Calculated properties

[r2SCAN] ordered Hf₀.₂₅Zr₀.₇₅Si₂ (space group Cm, no. 8): transverse speed of sound in a polycrystal = 4.197 km/s, elastic Debye temperature = 540.5 K
[SevenNet-0 (machine-learned potential)] Cu₃AgO₄ (space group Fmmm, no. 69): transverse speed of sound in a polycrystal = 1.705 km/s, elastic Debye temperature = 251.3 K
[PET-OMat-S+D3(BJ) (machine-learned potential)] MgZn2Cd2HgTe6 (space group Cm): transverse speed of sound in a polycrystal = 1.587 km/s, elastic Debye temperature = 166.8 K
[PBEsol] Rb₂SnZn₂Te₄ (space group C2/m, no. 12): transverse speed of sound in a polycrystal = 1.601 km/s, elastic Debye temperature = 165.1 K
[PBEsol] HfTiZr2O2 (space group Pm): transverse speed of sound in a polycrystal = 3.370 km/s, elastic Debye temperature = 456.9 K
[r2SCAN] Sc₄SbTeSeS (space group P2/m, no. 10): transverse speed of sound in a polycrystal = 3.108 km/s, elastic Debye temperature = 366.0 K
[MACE-MPA-0+D3(BJ) (machine-learned potential)] Y₄Cu₄O₄SeS₃ (space group I4mm, no. 107): transverse speed of sound in a polycrystal = 2.494 km/s, elastic Debye temperature = 335.6 K
[r2SCAN] Mn₃BeSe₄ (space group P4̄3m, no. 215) (remark: not the ground state): transverse speed of sound in a polycrystal = 2.309 km/s, elastic Debye temperature = 269.3 K
[EAM (force field)] TiCuNi₄ (space group R3m, no. 160): transverse speed of sound in a polycrystal = 2.766 km/s, elastic Debye temperature = 397.8 K
[PET-OMAD-S (machine-learned potential)] MgLu₃Rh₃ZnCu (space group Pm, no. 6): transverse speed of sound in a polycrystal = 1.841 km/s, elastic Debye temperature = 236.4 K
[PBEsol] Zr₂ZnN (space group Cmcm, no. 63): transverse speed of sound in a polycrystal = 3.479 km/s, elastic Debye temperature = 464.8 K
[PBEsol] NbRhAs (space group Pnma, no. 62): transverse speed of sound in a polycrystal = 2.779 km/s, elastic Debye temperature = 376.2 K
[r2SCAN] Al₄SnSiSe₂ (space group I4̄, no. 82): transverse speed of sound in a polycrystal = 3.051 km/s, elastic Debye temperature = 345.4 K
[PBEsol] ScBi₃Se₆ (space group P2₁/m, no. 11): transverse speed of sound in a polycrystal = 1.352 km/s, elastic Debye temperature = 151.4 K
[PET-MAD-S 1.6 (machine-learned potential)] Ra₂BiSb₃O₁₂ (space group C2, no. 5): transverse speed of sound in a polycrystal = 2.498 km/s, elastic Debye temperature = 323.8 K
[SevenNet-l3i5 (machine-learned potential)] Cd4As5P3 (space group P1): transverse speed of sound in a polycrystal = 1.687 km/s, elastic Debye temperature = 188.1 K